DFT results

r²SCAN+rVV10 gives a Si dangling bond (backed by two O and one Si) near the interface of SiO2 on Si(001) (model 2) (0.9 Å into the amorphous SiO2 from interface 1, total charge 0, reaction: Si• + NH3 → Si-NH2 + H) (remark: one path at one site in one model; the bonds that change differ from those named; the released atom ends up bonded, not free; not checked against measurements) an energy of the transition state with respect to the neutral dangling bond plus free NH3 of 0.28 eV.